First-principles data

I41md TaAs(001) on P-1 Ca2V2O7(100) / r²SCAN+rVV10 (remark: this method failed a lab check: work of separation) / work of separation 0.55 J/m²
NiPd₅ [P4/mmm] / r²SCAN + spin-orbit coupling / magnetic anisotropy constant -0.70 MJ/m³ / magnetic anisotropy energy -0.37 meV per magnetic atom
HgVO₃ [P-1] / r²SCAN+rVV10 / field gradient Vzz (Hg) -54.4 ×10²¹ V/m² / field gradient's asymmetry (Hg) 0.17 / quadrupole coupling size (Hg) 509 MHz / highest NQR line (Hg) 256 MHz
Ag₂HgPdCl₆ [P-1] / r²SCAN+rVV10 / field gradient Vzz (Hg) -46.7 ×10²¹ V/m² / field gradient's asymmetry (Hg) 0.44 / quadrupole coupling size (Hg) 437 MHz / highest NQR line (Hg) 225 MHz
GaAsO₄ (01-12) covered by tetragonal MoO₂ (001) / r²SCAN+rVV10 / interface dipole -1.52 eV
Ba4Ti3O10 [Fmm2], Nb on Ti's site, site 4a at 0 0 0.49 / DD-RSH-CAM (remark: further charges may be stable) / transition level below conduction band (+1/0) 0.80 eV
MnAsF₂ [P2₁/m] / HSE06 / calculated band gap 1.22 eV
TlHoSe₂ [R-3m], electron carriers / HSE06 / Seebeck coefficient at 600 K (doping 1e+18 per cm³) -702 μV/K / Seebeck coefficient at 600 K (doping 1e+19 per cm³) -504 μV/K / Seebeck coefficient at 600 K (doping 1e+20 per cm³) -310 μV/K / Seebeck coefficient at 600 K (doping 1e+21 per cm³) -140 μV/K
LaBiV₂O₈ [I-4m2] / r2SCAN / rms displacement at 298 K (La, c) 0.068 Å / rms displacement at 298 K (La, perpendicular to c) 0.082 Å / rms displacement at 298 K (Bi, c) 0.088 Å / rms displacement at 298 K (Bi, perpendicular to c) 0.116 Å / rms displacement at 298 K (V, c) 0.062 Å / rms displacement at 298 K (V, perpendicular to c) 0.086 Å
Ca₃PtIn₃Sn₂ [P-62m] / r2SCAN / field gradient Vzz (Pt) 5.17 ×10²¹ V/m² / field gradient's asymmetry (Pt) 0.00
Cr3RuRh2 [P4/mmm] / r2SCAN / elastic constant (C66) 36.7 GPa
SrAg₃Au [I4mm] / r2SCAN / field gradient Vzz (Au) -27.6 ×10²¹ V/m² / field gradient's asymmetry (Au) 0.00
ScCoCuSi₂ [I-4m2] / r²SCAN + spin-orbit coupling / orbital moments (spins along c, Sc) 0.005 μB / orbital moments (spins along a, Sc) 0.008 μB
YRu2SiP [I4mm] / r2SCAN / lowest plasmon 18.99 eV / width of hyperbolic range 0.00 eV
BaGeB₂S₆ [P1] / r2SCAN / rms displacement along one axis at 298 K (Ba) 0.115 Å / rms displacement along one axis at 298 K (Ge) 0.083 Å / rms displacement along one axis at 298 K (B) 0.088 Å / rms displacement along one axis at 298 K (S) 0.089 Å
MgPtZn [Cmcm] / r2SCAN / field gradient Vzz (Pt) 11.5 ×10²¹ V/m² / field gradient's asymmetry (Pt) 0.74